DFT-r2SCAN gives Ta3Ru4Cu in Pmmm (remark: without LO-TO splitting) a highest zone-center phonon of 233 cm-1.
DFT-r2SCAN predicts that MgCrTeO6 in P312 (remark: without LO-TO splitting) has a highest zone-center phonon of 692 cm-1.